Computed values

1. (1 0 1)-oriented anti-ThCr2Si2-type Gd2BiO2 surface, 3.7 Å slab: PBEsol work function 3.44 eV
2. In2Al8P5Sb4As (Cm): r2SCAN electron effective mass 0.37 m_e
3. ZnCdHg2S4 (P-42m): PBEsol volume 23.8 Å³/atom
4. In2PSb (P3m1), neutral point defect V_In (next to 3 P and 1 Sb), 36-atom simulation cell, with respect to the elemental phases: vdW-DF-cx (remark: doubtful: it includes the strain energy of another functional's geometry) formation energy 2.60 eV